Calculated properties

Within r2SCAN meta-GGA, scandium titanium nickel silicide (Sc2TiNi4Si4) (No. 71) is found to have a plasma frequency of 2.45 eV, a rms Fermi velocity of 2.39 ×10⁵ m/s, a resistivity times mean free path of 22.7 ×10⁻¹⁶ Ω m², a lowest plasma frequency of 2.08 eV, a highest plasma frequency of 3.00 eV and a resistivity times mean free path along best axis of 17.6 ×10⁻¹⁶ Ω m².